1. Fe5Co3B8 [Cm, no. 8]: DFT (r2SCAN) (remark: doubtful: it includes the strain energy of another functional's geometry) ΔE_mix vs. Pnma FeB and Pnma CoB 27.74 meV per atom